Computed values

- LaCu2Ga3 [P6/mmm]: optB88-vdW E_form -0.42 eV per atom